DFT results

| Crystal | Symmetry | Case | Theory | Surface energy [J/m2] |
|---|---|---|---|---|
| monoclinic Nb₆C₅ | - | (100) face | r²SCAN | 1.9 |
| orthorhombic Hf₉V₁₁Si₁₀ | Pmm2, #25 | (102) face | r²SCAN | 2.6 |
| monoclinic Ti₆O₇N₃ | Cm, #8 | (110) face | r²SCAN | 1.0 |
| orthorhombic Ta₃WSi₂ | Fmm2, #42 | (101) face | r²SCAN | 2.6 |